Simulation summary

Cs$_2$TiF$_2$I$_4$ in C2/m, no. 12 was studied in PET-MAD-S 1.6 (machine-learned potential), where its lowest optical phonon at the zone centre (negative if imaginary) equals 10.01 cm⁻¹.
Ga3AlNP3 in R3m was studied in r²SCAN, where its reflectance at 589 nm equals 26.94 %, its refractive index at 589 nm equals 3.146, its extinction coefficient at 589 nm equals 0.190, its refractive index at 193 nm equals 1.923 and its extinction coefficient at 193 nm equals 2.622.
Within PBEsol, Ba4Si2N4Br2ICl in P1 (on the lattice of Ba4C2N4Br2ICl) (remark: doubtful) is found to have a hole mass (harmonic mean over directions) of 3.412 m_e.
C6Br6 in P21/c was studied in HSE06+D3, where its computed band gap equals 3.60 eV.
Tl$_2$VSCl$_5$ in I4mm, no. 107 (under biaxial strain of +2% in the (001) plane) was studied in r²SCAN, where its volume equals 25.8 Å³/atom.
the francium rubidium potassium chloride FrRbK$_2$Cl$_4$ in P2/m, no. 10 was studied in HSE06+BSE, where its reflectance at 589 nm equals 6.890 % and its refractive index at 589 nm equals 1.712.
Within r²SCAN, intermetallic Ag$_2$Cu$_2$Al in Imm2, no. 44 (-3% [100] uniaxial strain) is found to have a longest distance from Al to its first shell of neighbours of 2.952 Å and a mean transverse strain of 1.493 %.
intermetallic Ti$_2$RuNiBi$_2$ in I-42d, no. 122 was studied in vdW-DF3-opt1, where its hole mass (harmonic mean over directions) equals 0.714 m_e.
Within PBEsol, Ta$_4$Os$_2$NiPdSn$_4$ in I-4, no. 82 is found to have a hole mass (harmonic mean over directions) of 0.443 m_e, a shear modulus (Hill average) of 75.21 GPa, a Young's modulus (Hill average) of 197.7 GPa, an elastic constant C11 of 270.0 GPa and an elastic constant C12 of 130.4 GPa.
Within r2SCAN+rVV10, intermetallic WCo$_4$ in I4/m, no. 87 is found to have a volume of 11.4 Å³/atom.
Mn$_6$B$_2$Si in Immm, no. 71 (under biaxial strain of -2.4% in the (100) plane) was studied in PBEsol, where its density of states within about 0.4 eV of the Fermi level equals 1.070 states/eV per atom, its energy relative to the unstrained cell equals 19.09 meV/atom and its mean in-plane stress, positive in tension equals -13.67 GPa.
Within rVV10, triclinic MnC18N5H16O4 in P-1 (+4.5% [001] uniaxial strain, lateral dimensions fixed) (remark: doubtful) is found to have a hole mass (harmonic mean over directions) of 1.363 m_e.
Within HSE06, intermetallic Pd$_4$Tl$_3$ in R-3, no. 148 is found to have a volume of 18.7 Å³/atom.
Within PET-OMat-S (machine-learned potential), intermetallic MnNi$_5$Ga$_4$ in P4/mmm, no. 123 is found to have a formation energy of -0.30 eV/atom.
Within PBEsol, Ta5Au3 in P4/mmm is found to have a density of 18.08 g/cm³, a mean distance to the nearest neighbour of 2.820 Å, a lattice constant a of 2.820 Å, a lattice constant c of 17.27 Å and a mean distance from the Ta site to its first shell of neighbours of 3.004 Å.
Sn3GeC10 in R3m was studied in PBEsol, where its volume equals 11.0 Å³/atom.
intermetallic Mn$_4$Co$_5$ in I4/mmm, no. 139 was studied in PBEsol, where its volume equals 10.9 Å³/atom.
intermetallic Mo$_2$Ag$_2$CuAl$_3$ in P4mm, no. 99 was studied in PBEsol+SOC, where its density of states within about 0.2 eV of the Fermi level equals 0.527 states/eV per atom.
intermetallic Sr$_2$Ir$_2$Al$_7$Cd in P2/m, no. 10 was studied in LDA, where its density of states within about 0.4 eV of the Fermi level equals 0.375 states/eV per atom.
Within r²SCAN, the cesium titanium sulfide CsTiS$_2$ in R3m, no. 160 is found to have a spin polarisation near the Fermi level of 96.02 %, a shear modulus (Hill average) of 31.34 GPa, a Young's modulus (Hill average) of 76.67 GPa, an elastic constant C11 of 77.51 GPa, an elastic constant C12 of 11.68 GPa and an elastic constant C13 of 34.00 GPa.
Zr$_3$S$_3$Se$_2$Te in Cm, no. 8 (under biaxial strain of -1.5% in the (001) plane) was studied in r2SCAN+D3(BJ), where its lattice constant a equals 19.20 Å, its lattice constant b equals 3.704 Å, its lattice constant c equals 6.293 Å, its density equals 4.869 g/cm³, its mean distance to the nearest neighbour equals 2.605 Å and its shortest distance from Se to its first shell of neighbours equals 2.652 Å.
Within HSE06, the barium yttrium sodium selenide BaYNaSe$_3$ in Cmcm, no. 63 is found to have a computed band gap of 2.40 eV.
intermetallic V$_{11}$Co in Immm, no. 71 was studied in r²SCAN, where its density of states within about 0.4 eV of the Fermi level equals 1.233 states/eV per atom.
the hafnium nickel germanide HfNi$_6$Ge$_6$ in P6/mmm, no. 191 was studied in HSE12s+SOC, where its density of states within about 0.4 eV of the Fermi level equals 0.402 states/eV per atom.
Hf$_2$Si$_3$Ge in Amm2, no. 38 was studied in PET-OMAD-S (machine-learned potential), where its bulk modulus equals 129 GPa.
Within r2SCAN0, Cd$_2$Hg$_2$SSe$_3$ in P3m1, no. 156 is found to have a computed smallest direct gap of 1.480 eV.
Bi2FeScO6 in P4/mmm (on the lattice of Bi2FeAlO6) was studied in r²SCAN, where its net magnetic moment equals 0.10 μB/atom.
triclinic Al2SSeTe in P1, No. 1 (P1 ordering, 52% unlike pairs) was studied in PBEsol (remark: doubtful: it relaxed to a cell whose proportions differ from the given one's by over 8%), where its volume equals 25.9 Å³/atom.
Within r2SCAN+SOC, CrPt2Al in P4/mmm is found to have a net magnetic moment of 0.00 μB/atom.
Sr4Hf4O11 in Amm2 (on the lattice of Sr4Ti4O11) was studied in HSE06, where its reflectance at 589 nm equals 19.34 %, its refractive index at 589 nm equals 2.506, its extinction coefficient at 589 nm equals 0.366, its refractive index at 193 nm equals 2.517 and its extinction coefficient at 193 nm equals 0.388.
Nb2NiAs in P21/m was studied in r²SCAN, where its formation energy equals -0.55 eV/atom.
the niobium manganese telluride NbMn$_3$Te$_4$ in P-43m, no. 215 was studied in PBEsol (remark: doubtful), where its formation energy equals -0.01 eV/atom.